Task: estimate the r2SCAN+rVV10 result for tetragonal NbRu(110) deposited on tetragonal Co2B(110).
Answer: ideal work of separation (W_sep) 5.23 J m-2, shortest film–substrate distance 2.47 Å and contact potential Vc -0.27 eV